We ran r2SCAN-L on Sc3Si5 (P31m) and found that its N(E) within ~0.4 eV of EF is 0.378 states/eV per atom.

When the (110) surface of V4Cr5 intermetallic (I4/mmm, #139) (12.2 Å slab) is calculated with HSEsol, the N(E) within ~0.2 eV of EF is 0.650 states/eV per atom.